{"formula": "GaAlBN3", "sg": "P3m1", "xc": "B3LYP", "calculated lowest direct band-gap energy E_dir [eV]": 4.984}
{"formula": "HfTiSe4", "sg": "Cmmm", "xc": "LDA", "electronic density of states near the Fermi level (within about 0.2 eV) [states/eV per atom]": 0.165}
{"formula": "Sc₂TeSe", "sg": "P3m1", "xc": "optB88-vdW", "E_form [eV atom⁻¹]": -1.30}
{"formula": "selenium monosulfide", "sg": "C2", "case": "C2 order with 33% unlike pairs", "xc": "PBE+D3(BJ)", "E_form [eV atom⁻¹]": -0.02}
{"formula": "InGaO3", "sg": "R-3", "case": "at 4 GPa", "xc": "LDA", "average electron effective mass [mₑ]": 0.19}
{"formula": "gold", "case": "+4.5% biaxial strain in the (001) plane, other dimensions held", "xc": "EAM (force field)", "E_strain [meV atom⁻¹]": 70.93, "mean in-plane normal stress in the tension-positive convention [GPa]": 12.67}
{"formula": "PbSnO₂", "sg": "P4mm", "case": "+2% uniaxial strain along [001], other dimensions held", "xc": "PBE+D3(BJ)", "calculated electronic band gap [eV]": 0.68}
{"formula": "Hf₂ZrTiO₈", "sg": "Amm2", "xc": "PBEsol", "calculated electronic band gap [eV]": 2.80}
{"formula": "NbV₃S₈", "sg": "C2/m", "xc": "HSEsol", "net magnetization [Bohr magnetons per atom]": 0.32}
{"formula": "HfW₂VO₈", "sg": "P4̄m2", "xc": "optB88-vdW", "remark": "doubtful: it includes the strain energy of another functional's geometry", "E_form [eV atom⁻¹]": -2.74}
{"formula": "Li₂Co₃NbO₈", "sg": "R3̄m", "case": "-1% uniaxial strain along [1-100]", "xc": "PBE", "cell length a [angstrom]": 5.797, "c-axis length [angstrom]": 14.06, "density [g/cm^3]": 4.976, "mean nearest-neighbour (NN) spacing [angstrom]": 1.925, "minimum first-shell distance around Co [angstrom]": 1.923, "distance from Co to its farthest first-shell neighbor [angstrom]": 1.951}
{"formula": "B2 CoFe", "sg": "Pm-3m", "xc": "PBEsol", "density [g/cm^3]": 8.649, "mean nearest-neighbour (NN) spacing [angstrom]": 2.428, "cell length a [angstrom]": 2.804, "shortest distance between cobalt and a neighbouring atom [angstrom]": 2.428, "experimental value": "density = 8.2 g/cm³ (wairauite), a = 2.855 Å (CsCl type (B2))"}
{"formula": "Ni₂GeSi", "sg": "P2₁/m", "xc": "RPBE", "V/N [Å³ per atom]": 13.3}
{"formula": "cubic perovskite KPbBr3", "sg": "Pm-3m", "xc": "r2SCAN", "V/N [Å³ per atom]": 41.5}
{"formula": "NaCaP", "sg": "P6̄2m", "xc": "GW (G0W0@PBE)", "calculated lowest direct band-gap energy E_dir [eV]": 2.300}
{"formula": "Mg₃PAs", "sg": "Cmme", "xc": "r2SCAN", "V/N [Å³ per atom]": 22.3}